Simulation summary

DFT (r2SCAN) gives GaMo₂C MAX phase (P6₃/mmc) a volume of 13 Å³/atom.
r²SCAN+rVV10 predicts that the barium phosphide Ba₅P₃ (Pnma) has a volume of 35 Å³/atom.
DFT (r2SCAN) predicts that CdCu₂SiSe₄ (I4̄2m) has a volume of 22 Å³/atom.
DFT (PBEsol) gives the vanadium chromium phosphide VCrP (P6̄2m) a volume of 12 Å³/atom.
DFT (r2SCAN) predicts that Na7Mg8Au7HfSn3Sb2O28 (P1) has a volume of 12 Å³/atom.
DFT (r2SCAN) predicts that the tin oxide Sn₃O₄ (P2₁/c) has a volume of 17 Å³/atom.
DFT (r2SCAN) predicts that the magnesium thallium tin arsenide Mg₂TlSn₂As₅ (C2) has a volume of 28 Å³/atom.
DFT (r2SCAN) gives In₄Ga₃O₁₃As (R3̄) a volume of 12 Å³/atom.
hybrid DFT (HSE06) predicts that Mg2Ge3O8 (P4332) has a volume of 11 Å³/atom.
r²SCAN+rVV10 gives YTl₂Sb₄O₁₂Cl (R3̄) a volume of 16 Å³/atom.
DFT (r2SCAN) predicts that intermetallic TiTc₂ (Cmmm) has a volume of 15 Å³/atom.
DFT (r2SCAN) predicts that In₂Ir₆B₃Sb (P6̄2m) has a volume of 15 Å³/atom.